Compound	System	Method	Remark	Result
ScSi (001)/YAlO3 (001) stack	-	r2SCAN+rVV10 with HSE06 band edges	this method failed a lab check: a barrier's change between two metals on one substrate	electron barrier 2.86 eV; hole barrier 4.49 eV
tin impurity on the Si site at the C49 TiSi2(021)/Si(110) interface	1.19 × 10¹⁴ atoms per square centimeter	HSE06 hybrid DFT	an idealized interface; the same calculation in r2SCAN failed its lab check	electron barrier 0.52 eV; hole barrier 0.63 eV
Cu2SiSe3 (010) with a ZrN (100) overlayer	-	r2SCAN+rVV10	-	shortest distance across 2.72 Å; interface dipole -2.71 eV
P63/mmc Ru(0001) on R-3m Sr3P2O8(0001)	-	r2SCAN+rVV10	this method failed a lab check: work of separation	work of separation 0.63 J/m²
WIr contact on BeTe (001)	-	r2SCAN meta-GGA	-	interface energy 1.76 J/m²
film of a-MgSiO3 on Ge7Sn	-	r2SCAN with hybrid band edges	a learned potential made the glass; this method failed its lab check	electron barrier 3.908 eV; hole barrier 3.934 eV
Nb on CdSe(10-10)	-	r2SCAN meta-GGA	-	interface energy 0.05 J/m²
Pnma LaLuO3(100) on Fm-3m Ag(110)	-	r2SCAN+rVV10	this method missed its lab check	electronic permittivity of the film along the normal 4.44
Fe on an interstitial site at the interface of beta-Si3N4 with Si(111)	1.95 × 10¹⁴ atoms per square centimeter	HSE06 hybrid DFT	another sort of site lies lower; an idealized interface; this method failed its lab check	segregation energy (from the interior of Si) -0.45 eV; potential step from the dopant (rise of Si3N4's bands against Si's) 0.28 eV
Ba2ZrO4 (110)/NbO2 (100) stack	-	r2SCAN+rVV10 with HSE06 band edges	-	valence offset (film less substrate) -2.23 eV; conduction offset (film less substrate) 0.87 eV
Al- or Ga-site Be at the AlAs-on-GaAs(001) interface	1.56 × 10¹⁴ atoms per square centimeter	HSE06 hybrid DFT	-	segregation energy (from the interior of GaAs) 0.06 eV; segregation energy (from the interior of AlAs) -0.34 eV; partition energy (inside AlAs less inside GaAs) 0.39 eV
film of a-Al0.8Mg0.2O1.4 on Ge	-	r2SCAN with hybrid band edges	a learned potential made the glass; this method failed its lab check	electron barrier 2.925 eV; hole barrier 3.44 eV